Formula	Case	Functional	Remark	Energy of reaction from the separated gas molecule and glass, negative when energetically favored [eV]
non-crystalline LaAlO3	reaction La-O + H2O → La-OH + H-O of one molecule with one La-O bond, for a single typical 2.48 Å bond, target La 8-fold coordinated by O, leaving O 4-fold by La at 94°, 98° and 147° to the bond	r²SCAN+rVV10	this method missed its lab check on reaction energies; a learned potential made the glass; other bonds change too; the search is unsure in glasses with a metal; the attacked bond doesn't fully break	-0.46